the Bethe-Salpeter equation for an X-ray absorption spectrum (on r2SCAN's bands) run on B2 F7 N1 O1 (space group P1) finished: O K-edge XANES first-peak cross section (BSE) = 10.12 Mb
r²SCAN run on Ba1 O6 Te1 Zr1 (space group P312) finished: magnetic moment per atom = 0.00 μ_B/atom
r²SCAN run on Fe2 Sb1 Sn3 (space group Fmm2), (001) surface plane finished: E_surf = 0.58 J m⁻²
r²SCAN run on Mo3 Re3 Tc2 Zr4 (space group Amm2) finished: magnetic moment per atom = 0.00 μ_B/atom
r²SCAN run on Ba1 Ca2 N1 P1 (space group P63/mmc), (11-23) surface plane (remark: perhaps lowered by a distortion) finished: E_surf = 0.75 J m⁻²
HSE06 run on Al6 Be6 C3 S4 Se5 (space group P2) finished: computed energy band gap = 2.62 eV
Boltzmann equation in r2SCAN run on hexagonal GaN, temperature: 500 finished: direction-averaged lattice contribution to the thermal conductivity at 500 K from Boltzmann transport theory at the r2SCAN level = 125.43 W/(m K), r2SCAN BTE phonon thermal conductivity κph in the direction of poorest heat conduction at 500 K = 125.27 W/(m K), ratio of largest to smallest principal lattice thermal conductivity at 500 K from the phonon Boltzmann equation at the r²SCAN level = 1.00, mean ratio of phonon line width to phonon frequency at 500 K (DFT-BTE, r2SCAN) = 0.30 %, wave-like tunneling fraction of the lattice thermal conductivity at 500 K from the Boltzmann transport equation with r2SCAN = 0.00 %
r2SCAN+U run on LuNiO3 perovskite (space group P21/c) finished: magnetic moment per atom = 0.20 μ_B/atom
r2SCAN+U run on Cu6 Ge1 Li2 O12 Ti3 (space group P-1) finished: density = 5.06 g/cm3, E_hull (compound itself excluded from the hull) = 6 meV/atom
r²SCAN run on La6Al16Sn16Sb21 (space group P-3m1) finished: shear modulus G = 28 GPa, Young's modulus = 71 GPa
Boltzmann equation in the hybrid HSE06 run on Ge1 O4 Ti1 (space group P2/c), temperature: 300 finished: HSE06 lattice thermal conductivity κ_lat at room temperature, averaged over x, y and z = 10.1 W/(m K), lowest principal lattice thermal conductivity (LTC) at room temperature from an HSE06 phonon BTE calculation = 7.98 W/(m K), lattice thermal conductivity anisotropy ratio κ_max/κ_min at room temperature (BTE, HSE06) = 1.55, HSE06-BTE average phonon linewidth normalized by frequency at room temperature = 2.06 %, relative coherence contribution to the lattice thermal conductivity at room temperature (BTE, HSE06) = 6.59 %
an optimally tuned hybrid (PBE-based) run on Si2BP (space group I-42d) finished: offset of the lowest direct gap above the band gap, calculated with the optimally tuned hybrid = 0.00 eV, tuned short-range exact-exchange mixing parameter = 19.4 %, spread Ω of the Wannier function used in the optimal tuning = 1.90 Å²
r2SCAN+rVV10 run on Se1 Sn2 Te1 (space group P21), temperature: 300 finished: κL along c at room temperature (r2SCAN-BTE) = 1.27 W/(m K)
r²SCAN run on Ag1 Na5 P2 (space group Pmn21) finished: computed min. direct gap = 1.46 eV
r2SCAN+rVV10 run on F6 N1 Nb1 O1 (space group R3) finished: cell volume per atom = 13.3 Å³ per atom
r²SCAN run on Hf1 O4 Pb2 (space group Pbam), (110) surface plane finished: E_surf = 0.28 J m⁻²